Simulation summary

γ-Ir₂Zn₁₁ / GGA-PBEsol (remark: doubtful) / D(E) averaged from about 0.4 eV below to about 0.4 eV above EF: 0.322 states/eV per atom